{"formula": "rhombohedral CdZn3Se2Te2", "sg": "R3m", "case": "+0.75% uniaxial strain along [11-20]", "xc": "Stillinger-Weber (force field)", "remark": "without LO-TO splitting", "highest Γ-point phonon frequency [cm^-1]": 308}
{"formula": "tetragonal MgLi2TiSe4", "sg": "I-4", "xc": "r2SCAN", "theoretical density [g/cm^3]": 3.344, "average nearest-neighbour interatomic distance [angstrom]": 2.464, "a [angstrom]": 5.935, "lattice constant c [angstrom]": 11.33, "mean Li–neighbor distance (4 nearest neighbors) [angstrom]": 2.584}
{"formula": "tetragonal Sc4IrAu", "sg": "P4/mmm", "xc": "PET-OMat-S (machine-learned potential)", "remark": "without LO-TO splitting", "highest Γ-point phonon frequency [cm^-1]": 261}
{"formula": "monoclinic NiCu2Ag2", "sg": "Cm", "xc": "PET-OMat-S (machine-learned potential)", "enthalpy of formation [eV atom⁻¹]": 0.1}